First-principles data

r2SCAN meta-GGA run on Al2GeTe (space group I-42d), at 4 GPa finished: theoretical lowest direct bandgap = 1.245 eV
HSE06+D3 run on iodine(V) fluoride (IF₅) (space group #36), +2% isotropic strain within the (001) plane finished: maximum distance from F to its first-shell neighbors = 1.913 angstrom, out-of-plane strain normal to (001) = -1.130 %
r2SCAN meta-GGA run on Hf₂CN₄ (space group #164), (0001) plane strained biaxially by +3%, remaining dimensions unchanged finished: electron effective mass = 0.87 m_0
rev-vdW-DF2 run on phosphoryl tribromide (POBr₃) (space group #39) finished: E_form = -0.94 eV/atom; vs experimental value: POBr3 (Pnma): formation enthalpy -0.9506 eV/atom (298.15 K)
SCAN run on Ni₂Co₃Ge (space group #164) finished: theoretical energy band gap = 0.00 eV
r2SCAN meta-GGA run on ScZn₃AlO₆ (space group #160), -1.5% isotropic strain within the (112̄0) plane finished: average volume per atom = 11.1 Å^3/atom
r2SCAN meta-GGA run on ZnSnP14 (space group Pnma), +1.5% uniaxial strain along [010] finished: average volume per atom = 21.3 Å^3/atom
PBEsol+SOC run on Fe₄PtNi (space group #65) finished: net spin moment = 1.84 μ_B/atom
MS0 run on γ-MoNi₃, (001) plane strained biaxially by +2.4%, remaining dimensions unchanged finished: density of states N(E) averaged over approximately E_F ± 0.2 eV = 0.768 states/eV per atom
r2SCAN meta-GGA run on PbSn2ZnTe4 (space group P4mm), at 6 GPa finished: density of states N(E) averaged over approximately E_F ± 0.2 eV = 0.197 states/eV per atom
BEEF-vdW run on BaCu₄P₂ (space group #166) finished: density of states N(E) averaged over approximately E_F ± 0.2 eV = 0.247 states/eV per atom
rev-vdW-DF2 run on Hf2PdZn (space group Fm-3m) finished: density of states N(E) averaged over approximately E_F ± 0.2 eV = 1.247 states/eV per atom, ⟨v_F⟩ = 3.039 10⁵ m/s
r2SCAN meta-GGA run on WMn₂B₄ (space group #71), +3% isotropic strain within the (010) plane (remark: doubtful) finished: energy relative to the unstrained structure = 27.54 meV/atom, ⟨σ_∥⟩ (tension positive) = 15.82 GPa
LDA (VWN) run on LuNi2 (space group Fd-3m), on the lattice of ScNi2 finished: net spin moment = 0.00 μ_B/atom
r2SCAN meta-GGA run on Mg2RuH6 (space group Fm-3m), -1% uniaxial strain along [111] finished: energy relative to the unstrained structure = 0.397 meV/atom, σ (uniaxial, tension positive) = -1.405 GPa
r2SCAN meta-GGA run on Ag₃Cu₃P₂S₈ (space group #1) finished: electron effective mass = 0.24 m_0